First-principles data

orthorhombic Ni6AlB2 (space group Immm)
functional: r²SCAN
average atomic basin volume of nickel from Bader analysis: 11.2 Å3
average atomic basin volume of aluminum from Bader analysis: 4.7 Å3
average atomic basin volume of boron from Bader analysis: 7.1 Å3

tetragonal TlRa2BiO6 (space group I4/m)
functional: r²SCAN
average atomic basin volume of thallium from Bader analysis: 14.8 Å3
average atomic basin volume of radium from Bader analysis: 26.1 Å3
average atomic basin volume of bismuth from Bader analysis: 12.4 Å3
average atomic basin volume of oxygen from Bader analysis: 14.1 Å3

orthorhombic Ca5Ga6O14 (space group Cmc21)
functional: r²SCAN
average atomic basin volume of calcium from Bader analysis: 12.3 Å3
average atomic basin volume of gallium from Bader analysis: 8.9 Å3
average atomic basin volume of oxygen from Bader analysis: 16.0 Å3

Ag3Br2F (space group Cmc21)
functional: r²SCAN
average atomic basin volume of silver from Bader analysis: 19.7 Å3
average atomic basin volume of bromine from Bader analysis: 28.5 Å3
average atomic basin volume of fluorine from Bader analysis: 13.5 Å3

La2Pd3Sb (space group P63/mmc)
functional: r²SCAN
average atomic basin volume of lanthanum from Bader analysis: 22.2 Å3
average atomic basin volume of palladium from Bader analysis: 23.8 Å3
average atomic basin volume of antimony from Bader analysis: 29.1 Å3

Mg5P8 (space group C2/m)
functional: r²SCAN
average atomic basin volume of magnesium from Bader analysis: 6.2 Å3
average atomic basin volume of phosphorus from Bader analysis: 25.9 Å3

La2Ge (space group P-62m)
functional: r²SCAN
average atomic basin volume of lanthanum from Bader analysis: 28.4 Å3
average atomic basin volume of germanium from Bader analysis: 35.6 Å3

monoclinic Zr2CN (space group C2/c)
functional: r²SCAN
average atomic basin volume of zirconium from Bader analysis: 11.4 Å3
average atomic basin volume of carbon from Bader analysis: 14.3 Å3
average atomic basin volume of nitrogen from Bader analysis: 13.1 Å3

rhombohedral Sc3Np(BO3)4 (space group R3)
functional: r2SCAN+U
average atomic basin volume of scandium from Bader analysis: 8.4 Å3
average atomic basin volume of neptunium from Bader analysis: 18.9 Å3
average atomic basin volume of boron from Bader analysis: 1.5 Å3
average atomic basin volume of oxygen from Bader analysis: 14.2 Å3

orthorhombic Ta5Nb6Pd (space group Immm)
functional: r²SCAN
average atomic basin volume of tantalum from Bader analysis: 18.5 Å3
average atomic basin volume of niobium from Bader analysis: 16.7 Å3
average atomic basin volume of palladium from Bader analysis: 20.3 Å3

Cs6Au2BrCl3 (space group C2/m)
functional: r2SCAN+rVV10
average atomic basin volume of cesium from Bader analysis: 40.1 Å3
average atomic basin volume of gold from Bader analysis: 50.6 Å3
average atomic basin volume of bromine from Bader analysis: 47.8 Å3
average atomic basin volume of chlorine from Bader analysis: 39.8 Å3

trigonal Fe3Co4Ge2 (space group P-3m1)
functional: r²SCAN
average atomic basin volume of iron from Bader analysis: 10.7 Å3
average atomic basin volume of cobalt from Bader analysis: 11.3 Å3
average atomic basin volume of germanium from Bader analysis: 13.6 Å3

CaCo2Mn4O12 (space group P1)
functional: r2SCAN+U+rVV10
average atomic basin volume of calcium from Bader analysis: 12.9 Å3
average atomic basin volume of cobalt from Bader analysis: 7.3 Å3
average atomic basin volume of manganese from Bader analysis: 6.7 Å3
average atomic basin volume of oxygen from Bader analysis: 12.6 Å3

type-II clathrate RbNa2Ge17
functional: r²SCAN
average atomic basin volume of rubidium from Bader analysis: 32.3 Å3
average atomic basin volume of sodium from Bader analysis: 10.6 Å3
average atomic basin volume of germanium from Bader analysis: 24.4 Å3

cubic Ba2BiInO6 (space group Fm-3m)
functional: r²SCAN
average atomic basin volume of barium from Bader analysis: 22.9 Å3
average atomic basin volume of bismuth from Bader analysis: 11.8 Å3
average atomic basin volume of indium from Bader analysis: 10.9 Å3
average atomic basin volume of oxygen from Bader analysis: 13.8 Å3

monoclinic RbV2WO8 (space group C2/m)
functional: r2SCAN+U
average atomic basin volume of rubidium from Bader analysis: 27.4 Å3
average atomic basin volume of vanadium from Bader analysis: 8.0 Å3
average atomic basin volume of tungsten from Bader analysis: 9.2 Å3
average atomic basin volume of oxygen from Bader analysis: 17.6 Å3